Calculated properties

Within PBEsol ΔSCF on r2SCAN+rVV10 geometries, a C atom (in C4H11N2Sb; bonded to 3 H and N; C-N 1.45 Å) of the adsorbed product of the step O-Sb(NMe2)2* + H → O-Sb(NMe2)(NMeCH2)* + H2 (earlier: Sb(NMe2)3 binds at O-H and loses NMe2 as HNMe2) on (101) face of alpha-cristobalite SiO2 carrying 4.9 hydroxyls per square nanometre as single silanols (adsorption density 0.61 nm⁻²) (remark: not checked against measurements; the product may have lower forms; less sure, as electrons probably drifted into a level that the hole pulls down) is found to have a core-level C 1s binding-energy shift (relative to C bonded to 3 H and N in gaseous Sb(NMe2)3) of 1.04 eV. Within HSE06 ΔSCF on r2SCAN+rVV10 geometries, a C atom (in a molecule with no bond to the surface; bonded to H and 2 C; one of 2 alike) of intact adsorbed thiophene on amorphous HfO2 with 6.7 OH per nm² (coverage 0.84 per nm²) (remark: not checked against measurements; one small patch, and a learned potential made the glass) is found to have a core-level C 1s binding-energy shift (relative to C bonded to H and 2 C in gaseous thiophene) of -0.97 eV. Within HSE06 ΔSCF on r2SCAN+rVV10 geometries, a C atom (in C3H8AlO2; bonded to H, O and 2 C) of the adsorbed product of the step O-AlMe(OiPr)* + H2O → O-Al(OH)(OiPr)* + CH4 (earlier: AlMe2(OiPr) monomer binds at O-H and loses Me as CH4) on hydroxylated α-Al2O3(0001), with 15.3 bridging OH per nm² (coverage 0.73 per nm²) (remark: not checked against measurements; the product may have lower forms) is found to have a C 1s XPS chemical shift vs. C bonded to H, O and 2 C in gaseous dimethylaluminium isopropoxide of -1.61 eV.